DFT results

At the r2SCAN meta-GGA level, Ir (Fm-3m, No. 225) (constant hydrostatic P = 8 GPa, tension ∥ [111], other σ_ij relaxed, σ and ε referenced to the state under P alone) (remark: past the first instability in r2SCAN) shows a transverse strain ε_[1-10] under an applied tensile strain of 10% of -1.6 %, a transverse strain ε_[1-10] under an applied tensile strain of 12.5% of -1.9 %, a transverse strain ε_[1-10] under an applied tensile strain of 15% of -2.3 %, a transverse strain ε_[1-10] under an applied tensile strain of 17.5% of -2.6 %, a transverse strain ε_[1-10] under an applied tensile strain of 20% of -2.9 % and a transverse strain ε_[1-10] under an applied tensile strain of 22.5% of -3.2 %. At the r2SCAN meta-GGA level, Ta (Im-3m, No. 229) (relaxed [111] tensile loading at a fixed hydrostatic pressure of −2 GPa, stress and strain measured from equilibrium at that pressure) (remark: the structure may change to another form before the highest stress; past the first instability in r2SCAN) shows a transverse strain ε_[1-10] under an applied tensile strain of 20% of -5.7 %, a transverse strain ε_[1-10] under an applied tensile strain of 22.5% of -6.1 %, a transverse strain ε_[1-10] under an applied tensile strain of 25% of -6.5 %, a transverse strain ε_[1-10] under an applied tensile strain of 27.5% of -7.0 %, a transverse strain ε_[1-10] under an applied tensile strain of 30% of -7.4 % and a transverse strain ε_[1-10] under an applied tensile strain of 32.5% of -7.8 %.